Calculated properties

crystal & symmetry & method & remark & result \\
\hline
YCr2Mo5O12 & R3 & r2SCAN+U & - & largest atomic moment 2.49 μB; magnetisation 0.15 T; lead of parallel spins over the best other order -130.1 meV per magnetic atom \\
Ag$_{2}$Fe$_{3}$HfAs$_{4}$ & No. 14 & r2SCAN+rVV10 & - & largest atomic moment 2.37 μB; magnetisation 0.00 T; size of the spin polarisation at Fermi level 0.00 % \\
Mn$_{2}$Sr$_{2}$NaAs$_{3}$ & No. 63 & r2SCAN & - & largest atomic moment 4.06 μB; magnetisation 0.00 T; lead of parallel spins over the best other order -235.8 meV per magnetic atom \\
Ni$_{2}$Cu$_{2}$O$_{5}$ & No. 12 & r2SCAN+U & - & largest atomic moment 1.65 μB; magnetisation 0.27 T \\
VCrAgO$_{4}$ & No. 51 & r2SCAN+U & the magnetic order is undecided & largest atomic moment 2.38 μB; magnetisation 0.00 T; lead of parallel spins over the best other order -1 meV per magnetic atom \\
RuScAu$_{2}$O$_{6}$ & No. 74 & r2SCAN & the magnetic order is undecided & largest atomic moment 1.04 μB; magnetisation 0.00 T; size of the spin polarisation at Fermi level 0.00 %; lead of parallel spins over the best other order -2 meV per magnetic atom \\
Mn$_{2}$BaO$_{4}$ & No. 88 & r2SCANh & - & largest atomic moment 3.18 μB; magnetisation 0.00 T; lead of parallel spins over the best other order -35 meV per magnetic atom \\
Ga$_{2}$ScNiS$_{5}$ & No. 156 & r2SCAN+rVV10 & - & largest atomic moment 0.64 μB; magnetisation 0.00 T; size of the spin polarisation at Fermi level 0.00 %; lead of parallel spins over the best other order -38 meV per magnetic atom \\
Cr$_{2}$Se$_{3}$S & No. 6 & r2SCAN+rVV10 & - & largest atomic moment 2.53 μB; magnetisation 0.45 T; size of the spin polarisation at Fermi level 51 %; lead of parallel spins over the best other order 9 meV per magnetic atom \\
Li$_{3}$FeO$_{6}$ & No. 182 & HSE06 & - & largest atomic moment 3.94 μB; magnetisation 0.00 T; lead of parallel spins over the best other order -47 meV per magnetic atom \\
YFeSc2O6 & Pc & r2SCAN+U & - & largest atomic moment 3.91 μB; magnetisation 0.00 T; lead of parallel spins over the best other order -180 meV per magnetic atom \\
ScAg$_{2}$Cl$_{7}$ & No. 2 & r2SCAN+rVV10 & - & largest atomic moment 0.37 μB; magnetisation 0.00 T; lead of parallel spins over the best other order -14 meV per magnetic atom \\